DFT (r2SCAN) run on Mo2Ru2CoIrSi6 (Fmm2, No. 42), +3.6% shear deformation between [010] and [001] finished: calculated band gap = 0.00 eV
DFT (PBEsol) run on AgZnAsO4 (I-4) finished: elastic constant C33 = 40.19 GPa, elastic constant C44 = 20.93 GPa, νH = 0.348, longitudinal sound speed in the polycrystalline material = 3.643 km/s, polycrystalline transverse sound velocity = 1.757 km/s, Debye characteristic temperature from elastic data = 240.6 K
DFT (PBEsol) run on ordered Mg0.5Hg0.25Zn0.25S (P-4m2, No. 115) (remark: doubtful: two programs disagree under PBEsol) finished: isotropic average of the lattice thermal conductivity tensor at 300 K = 3.141 W/mK, in-plane (⊥ c) lattice thermal conductivity at 300 K = 4.169 W/mK, phonon thermal conductivity along the c-axis at 300 K = 1.084 W/mK, mean phonon thermal conductivity κph at 300 K, excluding phonon-isotope scattering = 3.231 W/mK
hybrid DFT (HSE06) run on B2 cobalt monoaluminide finished: atomic volume = 11.1 Å³ per atom
DFT (r2SCAN) run on ordered Al1.5Ga0.5SbBi (Fmm2, No. 42) finished: formation enthalpy = -0.13 eV atom⁻¹
PET-OMAD-S (machine-learned potential) run on HfNbC2 (Pmmn, No. 59) finished: formation enthalpy = -0.86 eV atom⁻¹
DFT (r2SCAN) run on K2ZrCl2I4 (C2/m, No. 12) (remark: doubtful) finished: electron effective mass m* = 1.28 mₑ
hybrid DFT (HSE06) run on CuSn2 (Fm-3m, No. 225), lattice fixed to that of IrSn2 finished: calculated band gap = 0.00 eV